First-principles data

[r2SCAN] Ru substituting for Co at the coincidence interface of B20 CoSi(001) with Ti-terminated TiN(111), one solute atom per 1.15 nm², matched at 6:15 surface cells, rotated by 0°, TiN strained by 1.5% and -2.4% (remark: not checked against measurements; an idealized interface, with no sites tried inside the TiN; r2SCAN probably overstates its magnetism; the host has moments that may be an artifact; the interface was relaxed in a higher electronic state; the conductor would break within itself first): ΔE_seg (substitutional site in bulk CoSi → TiN fracture surface, < 0 if bound) = 1.45 eV